According to rev-vdW-DF2, the transition state for diffusion of F into the Ir(100) surface (1.7 F atoms/nm², between its most stable site on the surface and that 2.15 to 4.3 Å deep) (remark: the real surface reconstructs, unlike this one; the saddle leads to a state with a displaced host atom) has a shortest F–Ir distance of 2.14 angstrom.